Simulation summary

1. SiO2(101) (α-cristobalite, 4.9 single silanols/nm²), reaction O-Sn(NMe2)(OH)2* + H2O → O-Sn(OH)3* + HNMe2 (co-reactant's ligand exchange; following O-H* + Sn(NMe2)4 → O-Sn(NMe2)3* + HNMe2 and then O-Sn(NMe2)3* + H2O → O-Sn(NMe2)2(OH)* + HNMe2 and then O-Sn(NMe2)2(OH)* + H2O → O-Sn(NMe2)(OH)2* + HNMe2; the grafted Sn is bonded to one O of the surface), 1.63 nm² cell: transition-state theory on HSE06-D3(BJ)//r²SCAN+rVV10 with a CCSD(T) cluster correction (remark: r2SCAN+rVV10 missed its lab check on barriers; the products lie above the transition state) decadic logarithm of the unimolecular rate constant (s⁻¹) for reaction of the adsorbed complex at 400 °C 10.8
2. H/Ge(111) at a coverage of one H on every top-layer Ge atom, etch step (*Ge)SiH3 + HF(g) + H2O(g) → *GeH + H2O(g) + SiH3F(g) (HF breaking the last Si-Ge back bond, with H2O as the proton's relay), 1.25 nm² cell: transition-state theory on rev-vdW-DF2//r²SCAN+rVV10 (remark: r2SCAN+rVV10 missed its lab check on barriers) decadic logarithm of the barrier-crossing rate constant in s⁻¹ from the adsorbed state at 25 °C -4.6, decadic logarithm of the barrier-crossing rate constant in s⁻¹ from the adsorbed state at 250 °C 1.5, decadic logarithm of the barrier-crossing rate constant in s⁻¹ from the adsorbed state at 600 °C 4.7
3. Si0.5Ge0.5(100)-(2×1), with one Cl on each dimer atom, etch step (*Ge)GeCl3 + *Ge-Cl → *Ge + *Ge + GeCl4(g) (GeCl4 leaving, with a neighbour's Cl; once the site has reacted with 2 Cl2), at a site where one Ge atom starts bonded to Cl at 2.17, Cl at 2.17, Cl at 2.18, Ge at 2.57 Å, 1.22 nm² cell: transition-state theory on RPBE//r²SCAN+rVV10 (remark: r2SCAN+rVV10 missed its lab check on barriers; a lower path may exist; includes the strain of a crowded layer; one random arrangement of the alloy) lg(k/s⁻¹) at 25 °C, reactant state an intermediate 9.5, lg(k/s⁻¹) at 250 °C, reactant state an intermediate 10.9, lg(k/s⁻¹) at 600 °C, reactant state an intermediate 11.7
4. bare β-Si3N4(0001), reaction SiH(NMe2)3 → SiH(NMe2)2* + NMe2* (dissociative adsorption), 1.50 nm² cell: transition-state theory on rev-vdW-DF2//r²SCAN+rVV10 (remark: r2SCAN+rVV10 missed its lab check on barriers; a higher saddle may lie on the way) decadic logarithm of the unimolecular rate constant (s⁻¹) for reaction of the adsorbed complex at 100 °C -0.9, decadic logarithm of the unimolecular rate constant (s⁻¹) for reaction of the adsorbed complex at 200 °C 2.2, decadic logarithm of the unimolecular rate constant (s⁻¹) for reaction of the adsorbed complex at 300 °C 4.2, decadic logarithm of the unimolecular rate constant (s⁻¹) for reaction of the adsorbed complex at 400 °C 5.6
5. H-saturated Si(100)-2×1 (two H per dimer, one on each Si), reaction Si-H* + AlMe2Cl → Si-Me* + AlHMeCl (ligand's swap with surface hydrogen), 1.18 nm² cell: transition-state theory on HSE06-D3(BJ)//r²SCAN+rVV10 with a ωB97M-V cluster correction (remark: not checked against measurements) decadic logarithm of the unimolecular rate constant (s⁻¹) for reaction of the adsorbed complex at 300 °C 0.5, decadic logarithm of the unimolecular rate constant (s⁻¹) for reaction of the adsorbed complex at 400 °C 2.1
6. H-terminated Ge(001)-(2×1) except at the reaction site, reaction CH3* + H* → CH4(g) (recombinative desorption) at neighbouring atoms of two dimers in one row (Ge-CH3 and Sn-H), 2.56 nm² cell: transition-state theory on HSE06-D3(BJ)//r²SCAN+rVV10 with a ωB97M-V cluster correction (remark: r2SCAN+rVV10 missed its lab check on barriers) log10 k (k in s⁻¹) at 300 °C -10.0, log10 k (k in s⁻¹) at 400 °C -6.5, log10 k (k in s⁻¹) at 500 °C -4.0
7. bare a-Al2O3, etch step *OH + *OH → *O + H2O(g) (H2O forming from OH and a neighbouring OH; once the site has reacted with 2 HF), at a site with one O that starts bonded to H at 0.97, Al at 1.86 and Al at 1.87 Å, whose 0.97 Å bond breaks, 1.11 nm² cell: transition-state theory on rev-vdW-DF2//r²SCAN+rVV10 (remark: not checked against measurements; one patch of a glass that a learned potential made; the initial surface may have a lower form; the products lie above the transition state) log₁₀ k at 25 °C (barrier crossing, k in s⁻¹) -11.6, log₁₀ k at 250 °C (barrier crossing, k in s⁻¹) -1.0, log₁₀ k at 600 °C (barrier crossing, k in s⁻¹) 4.7
8. OH-covered wurtzite ZnO(0001) with 5.6 bridging OH groups per nm², reaction O-In(NMe2)2* + H2O → O-In(NMe2)(OH)* + HNMe2 (co-reactant's ligand exchange; following O-H* + In(NMe2)3 → O-In(NMe2)2* + HNMe2; the grafted In is bonded to one O and one OH of the surface), 1.08 nm² cell: transition-state theory on rev-vdW-DF2//r²SCAN+rVV10 (remark: r2SCAN+rVV10 missed its lab check on barriers; a barrierless path may exist; the polar slab has an unscreened field; the products lie above the transition state; the reference surface relaxed to a lower form) common logarithm of the rate constant in s⁻¹ for going from an intermediate over the barrier at 100 °C 10.9, common logarithm of the rate constant in s⁻¹ for going from an intermediate over the barrier at 200 °C 11.3, common logarithm of the rate constant in s⁻¹ for going from an intermediate over the barrier at 300 °C 11.7, common logarithm of the rate constant in s⁻¹ for going from an intermediate over the barrier at 400 °C 11.9
9. OH-terminated anatase TiO2(001) with 4.7 terminal OH groups per nm², reaction O-H* + AlCl3 → O-AlCl2* + HCl (first ligand exchange), 1.28 nm² cell: transition-state theory on rev-vdW-DF2//r²SCAN+rVV10 (remark: r2SCAN+rVV10 missed its lab check on barriers; this method's largest rise lies between other states) log k (base 10, s⁻¹) referenced to the adsorbed state, T = 100 °C 2.6, log k (base 10, s⁻¹) referenced to the adsorbed state, T = 200 °C 4.7, log k (base 10, s⁻¹) referenced to the adsorbed state, T = 300 °C 6.0, log k (base 10, s⁻¹) referenced to the adsorbed state, T = 400 °C 7.0
10. H-terminated 4H-SiC(0001) with one H per surface Si, reaction Si-H* + WF6 → Si-WF5* + HF (ligand exchange on a hydrogen-ended surface), 0.98 nm² cell: transition-state theory on HSE06-D3(BJ)//r²SCAN+rVV10 with a ωB97M-V cluster correction (remark: not checked against measurements; a lower path may exist; on the hexagonally stacked one of this polytype's two terraces) decadic logarithm of the unimolecular rate constant (s⁻¹) for reaction of the adsorbed complex at 300 °C -16.3, decadic logarithm of the unimolecular rate constant (s⁻¹) for reaction of the adsorbed complex at 400 °C -12.0
11. InAs(110) surface without adsorbates, reaction Ga(C2H5)3(g) → Ga(C2H5)2* + C2H5* (dissociative adsorption; Ga(C2H5)2 goes to the As atom and C2H5 to the In atom) at two bonded surface atoms (bare In and bare As), 1.57 nm² cell: transition-state theory on rev-vdW-DF2//r²SCAN+rVV10 (remark: r2SCAN+rVV10 missed its lab check on barriers; a higher saddle may lie on the way; a lower path may exist) log k (base 10, s⁻¹) referenced to the adsorbed state, T = 400 °C 8.0, log k (base 10, s⁻¹) referenced to the adsorbed state, T = 550 °C 8.7, log k (base 10, s⁻¹) referenced to the adsorbed state, T = 700 °C 9.2
12. otherwise clean GaP(110), reaction CH3* + H* → CH4(g) (recombinative desorption) at two top atoms that face each other across a trough (Ga-CH3 and P-H), 1.25 nm² cell: transition-state theory on RPBE//r²SCAN+rVV10 (remark: r2SCAN+rVV10 missed its lab check on barriers) log₁₀ k at 400 °C (barrier crossing, k in s⁻¹) 2.5, log₁₀ k at 550 °C (barrier crossing, k in s⁻¹) 4.2, log₁₀ k at 700 °C (barrier crossing, k in s⁻¹) 5.4
13. clean Si(001)-2×1 at an in-plane strain of +1.5%, reaction Sn (adatom) + Si (top layer) → Sn (top layer) + Si (adatom) (an adatom's exchange into the top layer), 2.44 nm² cell: transition-state theory on HSE06-D3(BJ)//r²SCAN+rVV10 (remark: not checked against measurements; a higher saddle may lie on the way; its electronic state is in doubt) log10 k (k in s⁻¹) at 400 °C 3.2, log10 k (k in s⁻¹) at 600 °C 5.4, log10 k (k in s⁻¹) at 800 °C 6.8, log10 k (k in s⁻¹) at 1000 °C 7.7
14. LiF(100), ligand transfer F* + SiCl(CH3)3 → Cl* + SiF(CH3)3, which hands Cl to a top Li atom (originally bonded to 5 F), 1.18 nm² cell: transition-state theory on HSE06-D3(BJ)//r²SCAN+rVV10 (remark: r2SCAN+rVV10 missed its lab check on barriers; the products lie above the transition state) common logarithm of the elementary-step rate constant in s⁻¹ at 150 °C, referenced to the adsorbed state -3.3, common logarithm of the elementary-step rate constant in s⁻¹ at 250 °C, referenced to the adsorbed state -0.2, common logarithm of the elementary-step rate constant in s⁻¹ at 350 °C, referenced to the adsorbed state 1.9
15. otherwise clean InP(001)-2×4 with mixed dimers, reaction C(CH3)3* → H* + CH2C(CH3)2(g) (β-hydride elimination; the group's β H atom goes to a surface P atom that is bonded to its site) at the two atoms of one dimer (In-C(CH3)3 and bare P), 2.77 nm² cell: transition-state theory on RPBE//r²SCAN+rVV10 (remark: not checked against measurements) log10 k (k in s⁻¹) at 400 °C 5.0, log10 k (k in s⁻¹) at 550 °C 6.4, log10 k (k in s⁻¹) at 700 °C 7.5
16. OH-terminated β-Ga2O3(010) with 5.8 terminal OH/nm² plus 5.8 bridging OH/nm², reaction O-GaMe2* + O → O-GaOMe* + Me (ligand's substitution by a radical; following O-H* + GaMe3 → O-GaMe2* + CH4; the grafted Ga is bonded to one O and one OH of the surface), 1.37 nm² cell: transition-state theory on rev-vdW-DF2//r²SCAN+rVV10 (remark: not checked against measurements; a lower path may exist) log k (base 10, s⁻¹) referenced to the adsorbed state, T = 100 °C 8.3, log k (base 10, s⁻¹) referenced to the adsorbed state, T = 200 °C 9.3, log k (base 10, s⁻¹) referenced to the adsorbed state, T = 300 °C 9.9, log k (base 10, s⁻¹) referenced to the adsorbed state, T = 400 °C 10.4
17. InP(110) surface without adsorbates, reaction As (adatom) + P (top layer) → As (top layer) + P (adatom) (an adatom's exchange into the top layer), 1.47 nm² cell: transition-state theory on rev-vdW-DF2//r²SCAN+rVV10 (remark: not checked against measurements) log10 k (k in s⁻¹) at 400 °C 7.8, log10 k (k in s⁻¹) at 550 °C 8.7, log10 k (k in s⁻¹) at 700 °C 9.3
18. Ta(110) with 4.9 Cl per nm² on its terrace, etch step *TaOCl2 + *Cl → TaOCl3(g) (the Ta is an adatom, and takes Cl from the terrace), 1.23 nm² cell: transition-state theory on RPBE//r²SCAN+rVV10 (remark: not checked against measurements; a higher saddle may lie on the way; the products lie above the transition state) log10 k for crossing the barrier at 25 °C (k in s⁻¹) 3.4, log10 k for crossing the barrier at 250 °C (k in s⁻¹) 7.5, log10 k for crossing the barrier at 600 °C (k in s⁻¹) 9.7
19. fluorinated bixbyite In2O3(111), with 3.4 F per nm², ligand transfer F* + HI → I* + HF, which hands I to a top In atom (originally bonded to 3 O and 3 F), 1.78 nm² cell: transition-state theory on rev-vdW-DF2//r²SCAN+rVV10 (remark: r2SCAN+rVV10 missed its lab check on barriers; the reagent may bind far more strongly at the surface's O) common logarithm of the elementary-step rate constant in s⁻¹ at 150 °C, referenced to the adsorbed state 5.8, common logarithm of the elementary-step rate constant in s⁻¹ at 250 °C, referenced to the adsorbed state 7.0, common logarithm of the elementary-step rate constant in s⁻¹ at 350 °C, referenced to the adsorbed state 7.8
20. otherwise clean (10-10)-oriented GaN surface, reaction CH3* + H* → CH4(g) (recombinative desorption) at two top atoms that face each other across a trough (Ga-CH3 and N-H), 1.32 nm² cell: transition-state theory on HSE06-D3(BJ)//r²SCAN+rVV10 (remark: r2SCAN+rVV10 missed its lab check on barriers) log10 k (k in s⁻¹) at 700 °C 5.5, log10 k (k in s⁻¹) at 900 °C 6.8, log10 k (k in s⁻¹) at 1100 °C 7.7
21. hydroxylated (0001) surface of hexagonal La2O3 with 10.0 OH groups per nm², reaction O-H* + O-La(C5H5)2* → (O)2La(C5H5)* + CpH (later ligand exchange; following O-H* + LaCp3 → O-La(C5H5)2* + CpH; the grafted La is bonded to one O and two OH of the surface), 1.20 nm² cell: transition-state theory on ωB97M-V//r²SCAN+rVV10 (remark: r2SCAN+rVV10 missed its lab check on barriers; the products lie above the transition state) log10 k (k in s⁻¹) at 100 °C -4.5, log10 k (k in s⁻¹) at 200 °C -0.8, log10 k (k in s⁻¹) at 300 °C 1.6, log10 k (k in s⁻¹) at 400 °C 3.2